Simulation summary

crystal & space group & system & functional & remark & result \\
\hline
tantalum(III) nitride (TaN) & Fm-3m, #225 & freestanding [110]-oriented nanowire, 0.59 nm in diameter,, 8 atoms per repeat, as Ta4N4 & RPBE on rescaled r²SCAN geometries & not checked against measurements & energy ΔE above the bulk crystalline phase (T = 0 K) 0.724 eV atom⁻¹; (E − E_bulk)/A at 0 K (A the nominal surface area) 1.58 J/m^2 \\
InGaZnO4 (space group R3m) with 6.25% Ta substitution on the Zn sublattice (7.7×10²⁰ cm⁻³) & - & crystal with Ga and Zn in separate layers, periodic array of neutral dopants, at the undoped r2SCAN lattice, site symmetry m, no spin-orbit coupling & LAK on r²SCAN geometries & the same calculation in HSE06 missed its lab check & computed ΔEg on doping (host-like band edges) 0.009 eV \\
rutile TiO2, clean (110) surface & - & ordered monolayer of the carboxylic acid C7H5F9O2 (R-COOH → RCOO* + H*, R = 1H,1H,2H,2H-perfluorohexyl, H* on a surface anion), 2.61 molecules per nm², 1 per cell & rev-vdW-DF2 & this kind of calculation missed its lab check; sensitive to the slab's thickness & monolayer height, measured from the uncoated surface's highest atom to the molecules' highest atom with H omitted 6.9 Å \\
β-trisilicon tetranitride & - & C_Si–Vac_N, on the N site with 3 Si neighbours at a mean 1.74 Å, net spin 1 μB at charge 0 and 0 μB at charge -1, in a metastable form at charge 0 & r²SCAN + one-dimensional multiphonon theory with HSE06 coupling & other routes probably dominate; such values missed their lab check badly, and real capture can be far faster & σp (direct multiphonon, 300 K, q = -1) 3.5e-18 cm² \\